1. Al3La3PdSi2 (P31m): optB86b-vdW D(E) averaged from about 0.4 eV below to about 0.4 eV above EF 0.498 states/eV per atom
2. La2MgY (C2/m): DFT-HSE06 calculated energy band gap 0.00 eV
3. AlCr3Mn2S8 (R-3m), V_Mn^×, cell size N_atoms = 28: DFT-r2SCAN average outward displacement of the defect's nearest neighbors 0.019 Å, greatest distance moved by any host atom 0.043 Å
4. IrMgTaZn (F-43m), Cu_Ir, 1-in-8 replacement: AM05 calculated E_LUMO − E_HOMO 0.000 eV
5. Nb6VPd (I4/mmm), (100) surface, 6.9 Å film: MACE-MPA-0 (machine-learned potential) surface energy 1.97 J/m^2
6. CaNb3O8 (Cm), neutral Nb vacancy (site 2 of 3), 36-atom cell, from the pure elements: DFT-r2SCAN formation enthalpy 8.43 eV
7. Ca5In2 (C2/c), V_In^×, cell size N_atoms = 28: DFT-r2SCAN average outward displacement of the defect's nearest neighbors 0.079 Å, greatest distance moved by any host atom 0.352 Å
8. ordered Cd0.125Zn0.875S0.75Te0.25 (P3m1), I_Te (site 1 of 2), 16.7% I doping: DFT-r2SCAN calculated E_LUMO − E_HOMO 0.000 eV